Calculated properties

Q: What does BEEF-vdW give for V3PtRh4 in Amm2, orthorhombic (remark: doubtful: it includes the strain energy of another functional's geometry)?
A: The V3Rh5–V3Pt5 mixing energy (Amm2 endmembers as reference) is 0.007 meV/atom.